Formula, Case, Functional, Remark, p-orbital spin population in the atom's PAW sphere [electrons]
monoclinic ZrO2, "Ag_{Zr} defect, charge 0, spin 1/2, about C1 symmetry, nucleus: O with 1 Ag at 1.98 Å and 2 Zr at 2.10 to 2.15 Å, 2.77 Å from the atom with the most spin", HSE06, "a lower, rearranged state exists", 0.019